{"compound": "magnesium cadmium manganese sulfide MgCd₂MnS₄", "space_group": "Pm", "system": "+3.6% [100]/[001] shear strain", "method": "DFT-PBEsol", "largest spin moment on one atom [μB]": 4.236, "energy relative to the unstrained cell [meV/atom]": 1.376, "shear stress [GPa]": 0.526}